First-principles data

Task: estimate the PBE+U result for orthorhombic Zn2V3CoO8 in Cmc2_1, no. 36.
Answer: volume per atom 11.1 Å³ per atom